Calculated properties

[r2SCAN+D3(BJ)] rhombohedral Bi2Te3 (R-3m), +0.8% uniaxial strain along [0001]: CBM effective mass = 0.13 m₀ [experiment: unstrained Bi2Te3 (tetradymite, R-3m): electron mass 0.58 m_e (density-of-states)]
[r2SCAN+rVV10] Ca2Ag2Ni7Au (Pm): formation enthalpy = -0.05 eV atom⁻¹
[r2SCAN-L] Ta4Mo3W (P4/mmm): DOS near EF (about ±0.2 eV) = 0.727 states/eV per atom
[HSE06] Cu5Co6Ga (Cmmm) (remark: doubtful: it relaxed to a cell whose proportions differ from the given one's by over 8%): mean atomic volume = 12.2 Å³ per atom
[PBEsol] Bi4SnS4 (C2/m): formation enthalpy = -0.21 eV atom⁻¹
[HSE06] Na2SrCaMg2Si2N6 (C2): mean Na-site bond distance (CN = 3) = 2.372 Å
[SevenNet-0 (machine-learned potential)] Ga2Si2O7 (C2/m): mean atomic volume = 10.8 Å³ per atom
[PBEsol] SrPtSn2Ge (I4mm): lowest optical-branch frequency at the BZ center (negative for an imaginary mode) = 70.68 cm-1
[LDA] Cr5Al2CN2 (R-3m), (11-20)-layered antiferromagnetic order: magnetization M = 0.00 Bohr magnetons per atom
[optPBE-vdW] LaVS4 (I4_1/a): C13 = 48.31 GPa, C33 = 80.68 GPa, C44 = 18.52 GPa, isotropic Poisson ratio (VRH) = 0.376, longitudinal wave velocity of the polycrystalline aggregate = 4.754 km/s, S-wave velocity of the polycrystalline material = 2.117 km/s
[PBEsol0] Bi2S3 (P2_1/m), fixed Bi2Se3 cell: computed bandgap = 2.31 eV [experiment: unstrained Bi2S3 (Pnma): band gap 1.3 eV (direct)]
[r2SCAN] YScPt2 (P4/mmm): DOS near EF (about ±0.2 eV) = 0.546 states/eV per atom, mean carrier speed at the Fermi energy = 6.947 10⁵ m/s, Hill-averaged shear modulus GH = 41.02 GPa, Young's modulus (Voigt–Reuss–Hill average) = 111.7 GPa, C11 = 178.5 GPa, C12 = 106.8 GPa